Ca2FeO3 (P-3m1) by TASK → largest single-site spin moment (m_max) 3.728 μ_B
trigonal AsGa3N2 (No. 156), under biaxial strain of -1% in the (10-10) plane by r2SCAN meta-GGA (remark: without LO-TO splitting) → ω_max(Γ) 661 cm-1